Computed values

LaGaOS$_2$ [Pbcm, No. 57], (101) slab by DFT (r2SCAN) => E$_{surf}$ 0.69 J m-2
Hg7In32TcSe24 [P1], (100) surface by r2SCAN+rVV10 => E$_{surf}$ 0.44 J m-2
Ni3Si4 [R-3m], (01-18) surface, no spin by DFT (r2SCAN) => E$_{surf}$ 1.55 J m-2
V [Im-3m, No. 229], (411) slab by DFT (r2SCAN) => E$_{surf}$ 2.84 J m-2 [expt.: V (bcc, Im-3m): mean surface energy = 2.5 J/m²]
Ag$_{16}$Al$_{15}$AsTe$_8$Se$_{24}$ [P1, No. 1], (1-32) slab by DFT (r2SCAN) => E$_{surf}$ 0.35 J m-2
Ga7AlAs8 [F-43m], (100) surface by DFT (r2SCAN) => E$_{surf}$ 0.97 J m-2
MnFe$_8$ [I4/mmm, No. 139], (631) slab by DFT (r2SCAN) => E$_{surf}$ 2.53 J m-2
Y$_3$AlSe$_6$ [Cmc2$_1$, No. 36], (131) slab by r2SCAN+rVV10 => E$_{surf}$ 0.73 J m-2
CaRh2Si2 [I4/mmm], (104) surface by DFT (r2SCAN) => E$_{surf}$ 1.46 J m-2
AgZn$_2$InS$_4$ [I-42m, No. 121], (101) slab by r2SCAN+rVV10 => E$_{surf}$ 0.66 J m-2
IrGa$_3$ [P4$_2$/mnm, No. 136], (101) slab by DFT (r2SCAN) (remark: perhaps lowered by a distortion) => E$_{surf}$ 0.97 J m-2
NaPbBi$_2$ [Cmm2, No. 35], (001) slab by DFT (r2SCAN) => E$_{surf}$ 0.32 J m-2
NaPd$_3$S$_4$ [Pm-3n, No. 223], (100) slab by DFT (r2SCAN) => E$_{surf}$ 0.57 J m-2
Sc$_6$ZnTe$_2$ [P-62m, No. 189], (11-20) slab by r2SCAN+rVV10 => E$_{surf}$ 1.22 J m-2
AgIn$_4$GaSe$_8$ [P-42m, No. 111], (001) slab by r2SCAN+rVV10 => E$_{surf}$ 0.30 J m-2
InGaO$_2$ [R32, No. 155], (0001) slab by r2SCAN+rVV10 => E$_{surf}$ 0.64 J m-2
Ca$_2$TaMoO$_6$ [P2$_1$/m, No. 11], (101) slab by r2SCAN+U => E$_{surf}$ 1.51 J m-2
Cs$_2$SnP$_2$ [Ibam, No. 72], (130) slab by r2SCAN+rVV10 => E$_{surf}$ 0.27 J m-2
ZnGeBiAs [R3m], (0001) surface by r2SCAN+rVV10 => E$_{surf}$ 0.29 J m-2
(2 1 1) NPr3Tl surface [Pm-3m, cubic] by DFT (r2SCAN) => E$_{surf}$ 1.14 J m-2
YNiGa [Pnma], (100) surface, no spin by DFT (r2SCAN) => E$_{surf}$ 1.52 J m-2
CaBi$_2$Se$_4$ [P2/m, No. 10], (111) slab by DFT (r2SCAN) => E$_{surf}$ 0.28 J m-2
MgGa$_2$SiN$_4$ [I-42m, No. 121], (102) slab by DFT-PBEsol => E$_{surf}$ 2.11 J m-2
Nb$_2$W$_3$ [I4/mmm, No. 139], (103) slab by DFT (r2SCAN) => E$_{surf}$ 3.35 J m-2